| Crystal | System | Method | Remark | log10 of the net turnover frequency in s⁻¹ at 150 °C, neglecting competing reactions | log10 of the net turnover frequency in s⁻¹ at 250 °C, neglecting competing reactions | log10 of the net turnover frequency in s⁻¹ at 350 °C, neglecting competing reactions |
|---|---|---|---|---|---|---|
| amorphous HfO$_{2}$ with 6.7 OH/nm² | reaction [C6H5N]H* + HfCp2Me2 → [C6H5N]Hf(C5H5)2Me* + CH4 (HfCp2Me2 = bis(cyclopentadienyl)dimethylhafnium) at a full inhibitor layer of aniline (bound by aniline + OH* → C6H6N* + H2O; 4.2 per nm²), less one molecule per cell,, in-plane cell area 1.19 nm², pressure of the gas 10 Pa | transition-state theory on optB88-vdW//r2SCAN+rVV10 | not checked against measurements; one patch of a glass that a learned potential made; with estimated vibrations | -12.2 | -10.5 | -9.3 |